First-principles data

We ran r2SCAN on r2SCAN+rVV10 geometries on a free-standing (001) film of 6 cation layers cut from brookite (Pbca) TiO2 (indexed on a 9.2 × 5.4 × 5.1 Å cell, at +2% biaxial strain, bare) (remark: not checked against measurements; these methods wrongly put other TiO2 phases below rutile) and found that its energy relative to the bulk rutile (P42/mnm) phase without strain is 272.1 meV per cation and its energy of the equally strained crystal that it was cut from relative to the bulk rutile (P42/mnm) phase without strain is -9.4 meV per cation.